Relaxed structures from a DFT study of these cases:
- a 2-atom W cluster on Si(100)-(2×1), with one NH2 and one H on each dimer, and every NH2 on the same side of the row
- a single W adatom on Si(100)-(2×1), with one NH2 and one H on each dimer, and every NH2 on the same side of the row
- a 3-atom W cluster on Si(100)-(2×1), with one NH2 and one H on each dimer, and every NH2 on the same side of the row

They can include metastable forms and reference structures, such as a clean host or a free molecule. Learned potentials proposed many of the starting structures, and made any amorphous part.

A slab (H28N4Si56W2), relaxed in r2SCAN+rVV10 with the first 32 atoms held:
90
Lattice="10.8715 0 0 0 10.8715 0 0 0 29.7" pbc="T T F"
H 0.806 0.806 2.006
H 6.239 0.804 2
H 1.912 1.912 2.006
H 7.35 1.914 2
H 3.524 3.524 2.006
H 8.957 3.522 2
H 4.63 4.63 2.006
H 10.068 4.632 2
H 0.804 6.239 2
H 6.242 6.242 2.006
H 7.348 7.348 2.006
H 1.914 7.35 2
H 3.522 8.957 2
H 8.959 8.959 2.006
H 4.632 10.068 2
H 10.066 10.066 2.006
Si 0 0 2.928
Si 5.436 0 2.928
Si 2.718 2.718 2.928
Si 8.154 2.718 2.928
Si 0 5.436 2.928
Si 5.436 5.436 2.928
Si 2.718 8.154 2.928
Si 8.154 8.154 2.928
Si 4.077 1.359 4.287
Si 9.513 1.359 4.287
Si 1.359 4.077 4.287
Si 6.795 4.077 4.287
Si 4.077 6.795 4.287
Si 9.513 6.795 4.287
Si 1.359 9.513 4.287
Si 6.795 9.513 4.287
Si 5.41 2.747 5.581
Si 0.034 8.125 5.628
Si 8.222 10.803 5.567
Si 0.015 2.73 5.687
Si 8.158 5.42 5.651
Si 2.664 5.491 5.656
Si 5.423 8.14 5.686
Si 2.726 10.869 5.653
Si 6.844 1.314 6.76
Si 9.557 9.485 6.944
Si 1.438 1.392 7.032
Si 4.029 4.128 6.963
Si 6.761 6.709 7.02
Si 9.515 4.103 7.066
Si 1.329 6.822 7.109
Si 4.042 9.51 7.064
Si 8.177 8.126 8.229
Si 0.006 0.005 8.268
Si 5.461 0.09 8.263
Si 8.076 2.675 8.273
W 5.554 2.612 8.441
Si 2.882 2.673 8.437
Si 5.484 5.274 8.442
Si 10.841 5.441 8.481
Si 2.706 8.184 8.483
Si 6.835 9.489 9.577
Si 9.543 1.356 9.671
Si 1.444 4.071 9.72
Si 4.104 6.735 9.729
Si 9.374 6.827 9.777
Si 1.318 9.649 9.782
W 6.76 1.393 10.173
Si 4.287 1.784 10.64
Si 6.372 3.861 10.667
Si 8.622 10.384 10.849
Si 5.882 7.771 10.912
Si 10.344 8.669 10.948
Si 2.202 0.628 11.045
Si 0.459 2.311 10.952
Si 2.804 5.382 11.134
Si 7.513 5.97 11.05
Si 4.345 3.793 11.863
N 7.702 0.264 12.18
H 1.606 7.175 12.17
N 2.065 6.306 12.405
H 10.619 8.394 12.396
H 2.255 0.191 12.486
H 7.96 5.926 12.488
N 5.562 8.483 12.488
H 4.841 9.198 12.466
N 0.077 2.808 12.578
H 10.204 3.477 12.72
H 7.057 10.52 12.671
H 8.172 0.883 12.829
H 1.5 5.795 13.071
H 5.315 7.825 13.218
H 0.085 2.121 13.317
H 4.457 3.671 13.352

A slab (H28N4Si56W2), relaxed in PBEsol with the first 32 atoms held:
90
Lattice="10.8715 0 0 0 10.8715 0 0 0 29.7" pbc="T T F"
H 0.806 0.806 2.006
H 6.239 0.804 2
H 1.912 1.912 2.006
H 7.35 1.914 2
H 3.524 3.524 2.006
H 8.957 3.522 2
H 4.63 4.63 2.006
H 10.068 4.632 2
H 0.804 6.239 2
H 6.242 6.242 2.006
H 7.348 7.348 2.006
H 1.914 7.35 2
H 3.522 8.957 2
H 8.959 8.959 2.006
H 4.632 10.068 2
H 10.066 10.066 2.006
Si 0 0 2.928
Si 5.436 0 2.928
Si 2.718 2.718 2.928
Si 8.154 2.718 2.928
Si 0 5.436 2.928
Si 5.436 5.436 2.928
Si 2.718 8.154 2.928
Si 8.154 8.154 2.928
Si 4.077 1.359 4.287
Si 9.513 1.359 4.287
Si 1.359 4.077 4.287
Si 6.795 4.077 4.287
Si 4.077 6.795 4.287
Si 9.513 6.795 4.287
Si 1.359 9.513 4.287
Si 6.795 9.513 4.287
Si 2.722 0.002 5.649
Si 5.396 2.763 5.577
Si 8.157 5.421 5.645
Si 0.037 8.127 5.621
Si 8.229 10.797 5.56
Si 0.017 2.73 5.683
Si 2.658 5.499 5.656
Si 5.424 8.141 5.683
Si 6.846 1.325 6.724
Si 9.571 9.494 6.936
Si 1.443 1.402 7.031
Si 4.024 4.146 6.97
Si 6.759 6.707 7.015
Si 9.525 4.112 7.053
Si 1.33 6.833 7.106
Si 4.04 9.511 7.05
Si 5.447 0.114 8.231
Si 8.072 2.691 8.242
Si 8.189 8.128 8.2
Si -0.001 0.026 8.269
W 5.55 2.632 8.4
Si 2.901 2.655 8.447
Si 5.513 5.273 8.463
Si 10.849 5.449 8.47
Si 2.708 8.19 8.476
Si 6.846 9.515 9.512
Si 9.539 1.391 9.67
Si 1.471 4.089 9.7
Si 4.115 6.748 9.726
Si 9.379 6.837 9.755
Si 1.322 9.665 9.764
W 6.784 1.386 10.121
Si 4.305 1.789 10.591
Si 6.384 3.864 10.617
Si 8.621 10.396 10.812
Si 0.483 2.336 10.935
Si 5.906 7.809 10.873
Si 10.345 8.684 10.914
Si 2.216 0.651 11.001
Si 7.508 5.982 11.002
Si 2.816 5.398 11.131
Si 4.36 3.798 11.822
N 7.627 0.246 12.115
H 1.544 7.144 12.182
N 2.078 6.305 12.422
H 10.618 8.405 12.377
N 5.63 8.591 12.438
H 4.846 9.252 12.405
H 2.284 0.214 12.456
H 7.952 5.928 12.454
H 6.965 10.452 12.55
N 0.139 2.845 12.571
H 10.273 3.534 12.722
H 8.052 0.863 12.811
H 1.563 5.759 13.115
H 5.454 7.954 13.22
H 0.135 2.145 13.312
H 4.494 3.656 13.32

A slab (H28N4Si56W2), relaxed in rev-vdW-DF2 with the first 32 atoms held:
90
Lattice="10.8715 0 0 0 10.8715 0 0 0 29.7" pbc="T T F"
H 0.806 0.806 2.006
H 6.239 0.804 2
H 1.912 1.912 2.006
H 7.35 1.914 2
H 3.524 3.524 2.006
H 8.957 3.522 2
H 4.63 4.63 2.006
H 10.068 4.632 2
H 0.804 6.239 2
H 6.242 6.242 2.006
H 7.348 7.348 2.006
H 1.914 7.35 2
H 3.522 8.957 2
H 8.959 8.959 2.006
H 4.632 10.068 2
H 10.066 10.066 2.006
Si 0 0 2.928
Si 5.436 0 2.928
Si 2.718 2.718 2.928
Si 8.154 2.718 2.928
Si 0 5.436 2.928
Si 5.436 5.436 2.928
Si 2.718 8.154 2.928
Si 8.154 8.154 2.928
Si 4.077 1.359 4.287
Si 9.513 1.359 4.287
Si 1.359 4.077 4.287
Si 6.795 4.077 4.287
Si 4.077 6.795 4.287
Si 9.513 6.795 4.287
Si 1.359 9.513 4.287
Si 6.795 9.513 4.287
Si 5.406 2.751 5.597
Si 0.032 8.126 5.64
Si 8.225 10.801 5.58
Si 0.019 2.727 5.695
Si 8.159 5.42 5.661
Si 2.662 5.492 5.666
Si 5.426 8.136 5.694
Si 2.726 10.869 5.662
Si 6.843 1.314 6.782
Si 4.025 4.131 6.986
Si 6.757 6.705 7.041
Si 9.557 9.486 6.968
Si 1.442 1.394 7.051
Si 9.521 4.101 7.076
Si 1.329 6.822 7.129
Si 4.045 9.504 7.073
Si 0.009 0.009 8.296
Si 5.45 0.09 8.29
Si 8.079 2.685 8.301
Si 8.174 8.124 8.257
W 5.553 2.615 8.5
Si 2.888 2.667 8.475
Si 5.491 5.268 8.482
Si 10.845 5.433 8.506
Si 2.714 8.179 8.507
Si 6.831 9.49 9.616
Si 9.548 1.364 9.711
Si 1.45 4.07 9.763
Si 4.108 6.733 9.772
Si 9.374 6.816 9.806
Si 1.329 9.647 9.809
W 6.771 1.38 10.227
Si 4.304 1.758 10.726
Si 6.398 3.844 10.756
Si 8.642 10.37 10.884
Si 0.464 2.312 11.003
Si 5.882 7.776 10.964
Si 10.363 8.651 10.979
Si 2.204 0.618 11.098
Si 7.521 5.969 11.106
Si 2.812 5.38 11.188
Si 4.351 3.787 11.932
N 7.726 0.244 12.236
H 1.595 7.169 12.257
H 10.633 8.38 12.44
H 2.244 0.162 12.545
H 7.988 5.935 12.548
N 2.08 6.3 12.482
N 5.562 8.503 12.548
H 4.839 9.229 12.518
N 0.086 2.813 12.644
H 7.081 10.489 12.733
H 10.207 3.488 12.791
H 8.213 0.861 12.89
H 1.534 5.772 13.164
H 5.3 7.845 13.286
H 0.094 2.116 13.386
H 4.445 3.679 13.435
